According to MS-B86bl, a Sc<sub>Ir</sub> center in Ba2 Ir1 O4 [No. 139] (1 out of 5) (remark: doubtful: it includes the strain energy of another functional's geometry) has an energy of substitution of -8.69 eV. At the r2SCAN+rVV10 level, a N<sub>O</sub> center (site 1 of 3) in Bi2 Ca1 O8 Ru1 [No. 10] (1 out of 16) shows an energy of substitution of 4.38 eV.